First-principles data

linear response in r²SCAN gives Lu2RhIr (Fm-3m) an electron-phonon coupling λ in r2SCAN of 0.06.